DFT results

transition-state theory on r2SCAN+rVV10 run on model SiOCH surface (methylated a-SiO₂, 2.8 Si-CH₃ and 1.4 OH per nm²) bearing O-MoOF₃* formed from O-H* and MoOF₄ with release of HF, reaction MoOF3* + H2 → MoHOF2* + HF, surface cell area 1.45 nm², p = 10 Pa (remark: not checked against measurements; one patch of a glass that a learned potential made; the reference surface relaxed to a lower form; the slab may have a lower form) finished: log10 of the rate constant of desorption of the gaseous product in s⁻¹ (250 °C) = 10.0, log10 of the reaction probability per collision (250 °C) = -16.8
HSE06 ΔSCF run on Al2O3 on Al0.25Ga0.75N(0001), O atom (bonded to 3 Al at 1.78 to 2.00 Å; 6.4 Å from the defect's centre; 5.0 Å into the amorphous Al2O3 from the interface at the Ga face (0001) of Al0.25Ga0.75N) at an O vacancy (charge +1; spin moment 1 μB; 3.2 Å into the amorphous Al2O3 from the interface at the N face (000-1) of Al0.25Ga0.75N) in a stack (remark: atoms' shifts narrowly missed their lab check; one small model of the interface; the glass has partly ordered; the mean of any spin-split line) finished: core-level O 1s binding-energy shift (relative to the mean line inside the amorphous Al2O3 without the defect) = -0.09 eV
PBE0-D3(BJ)//ωB97X-D3(BJ) run on gas-phase dissociative ionization e⁻ + CH2FCH=CH2 → allyl + F⁺ + 2 e⁻, parent molecule: 3-fluoropropene, allyl: allyl radical finished: thermochemical threshold energy at 0 K = 21.43 eV
r2SCAN+rVV10 run on octafluorocyclobutane adsorbed on Si0.5Ge0.5(100)-(2×1), with one H on each dimer atom, coverage 0.82 per nm², intact (remark: not checked against measurements; one random arrangement of the alloy) finished: adsorption energy (negative if bound) = -0.31 eV
transition-state theory on r2SCAN+rVV10 (no better than guessing on published processes) run on clean W(110) vs. a-Si₃N₄, σ(NH₂) = 4.3 nm⁻², σ(NH) = 4.3 nm⁻², initial uptake of (tert-butylimido)tris(dimethylamido)tantalum after the inhibitor aniline (100 Pa; a full layer wherever it stays), 10 Pa precursor partial pressure (remark: this method missed its lab check on sticking probabilities; first steps on ideal surfaces, not a film's selectivity; one patch of a glass that a learned potential made; the slab has a lower form; this approach missed its lab check on selectivity; uptake on W(110) is rough) finished: log10 of the uptake rate on W(110) over that on Si3N4 (150 °C) = -0.7, log10 of the uptake rate on W(110) over that on Si3N4 (250 °C) = -1.0, log10 of the uptake rate on W(110) over that on Si3N4 (350 °C) = -1.2
r2SCAN+rVV10 run on amorphous hydrogenated silicon carbide (a-SiC:H) containing 42 at.% hydrogen (Si₄₀C₄₄H₆₀ model), reaction Si-C + HF → Si-F + H-C of one molecule with one Si-C bond, at one 1.9 Å bond picked for a low transition state, with the attacked Si bonded to 4 C, and the leaving C to 4 Si at angles of 84°, 104° and 136° to the bond, with the molecule beside it, before it reacts (remark: the glass is a bond-switching model) finished: Bader charge of the attacked Si = 2.78 e, Bader charge of the leaving C = -2.70 e, Bader charge of the molecule's F = -0.79 e, Bader charge of the transferred H = 0.71 e
scalar-relativistic r2SCAN run on two-atom system of uncharged Te and Au in free space, lowest-lying state found, classical elastic scattering, repulsive part of the interaction, Te initially at rest, vs. Au lab kinetic energy (remark: not checked against measurements) finished: nuclear stopping cross section (at 254 eV) = 699 eV Å², nuclear stopping cross section (at 763 eV) = 1410 eV Å², nuclear stopping cross section (at 2544 eV) = 2730 eV Å², nuclear stopping cross section (at 7631 eV) = 4600 eV Å²
PBEsol run on B20 CoSi (P213), N on Si's site (remark: not checked against measurements) finished: lowest principal value of the elastic dipole (positive if it expands the crystal) = 0.1 eV, middle principal value of the elastic dipole (positive if it expands the crystal) = 0.1 eV, highest principal value of the elastic dipole (positive if it expands the crystal) = 0.4 eV
optB88-vdW//r2SCAN+rVV10 run on bare (100) face of TiN, reaction Mo(MeCp)(CO)2(NO) → O* + C8H7MoNO2* (Mo(MeCp)(CO)2(NO) = dicarbonyl(methylcyclopentadienyl)(nitrosyl)molybdenum) at a full inhibitor layer of bis(dimethylamino)dimethylsilane (bound by SiMe2(NMe2)2 → SiC4H12N* + C2H6N*; 1.1 per nm²), 1.78 nm² supercell (remark: not checked against measurements) finished: reaction energy (from the separated reactants to the adsorbed products) = -2.75 eV
a collision-limit estimate on ωB97M-V//PBE0-D3(BJ) run on gas-phase reaction Ta(NtBu)I3 → Ta(NtBu)I2 + I (remark: not checked against measurements) finished: log10 of an upper bound on the high-pressure rate constant in s⁻¹ (200 °C) = -16.6, log10 of an upper bound on the high-pressure rate constant in s⁻¹ (300 °C) = -10.5, log10 of an upper bound on the high-pressure rate constant in s⁻¹ (400 °C) = -6.3
r2SCAN-D4/SMD//B3LYP-D4 with no outer waters run on binding of neutral C₂H₅NO₂ to [Ge(C₂H₄NO₂)(OH)₃(H₂O)] in water yielding [Ge(C₂H₄NO₂)₂(OH)₂] and 2 H₂O, ligand, in any protonation state: glycinate (remark: not checked against measurements, and ωB97M-V/SMD's mean absolute error on binding constants is 8.1 log units) finished: log10 of the equilibrium constant at 25 °C = 7.2
HSE06 (relaxed in HSE06) run on V_O+2H complex in a-GaZnO (Ga:Zn = 1:1), E_F at the conduction band edge, referenced to half the total energies of O₂ and H₂ (remark: a learned potential made the glass; not checked against measurements) finished: standard deviation over sites of the formation energy (charge +2) = 0.55 eV, standard deviation over sites of the formation energy (charge 0) = 0.38 eV